First-principles data

r2SCAN+rVV10 predicts that La8P3Te4Se [R-3m, #166] has a B0 of 68 GPa.

r²SCAN predicts that MoFe2P12 [Pbcn] has a B0 of 155 GPa.

r²SCAN gives LaAuGa2Al4 [P4/mmm, #123] a B0 of 91 GPa.

r²SCAN gives WO3 [P63/mcm] a B0 of 144 GPa. In the lab, WO3 (P21/c) shows a bulk modulus of 27 GPa.

r2SCAN+rVV10 gives PdNTe [P21/c, #14] a B0 of 22 GPa.

r2SCAN+rVV10 predicts that Rb5AuO2Te [P4/mmm, #123] has a B0 of 24 GPa.

r²SCAN predicts that HgSO4 [Pmn21] has a B0 of 71 GPa.

r²SCAN predicts that Zr2Te [C2/m, #12] has a B0 of 102 GPa.